With GGA-PBE, we obtain for A-type Y2O3 (space group P-3m1) (at 10 GPa) a volumetric strain of -6.289 %.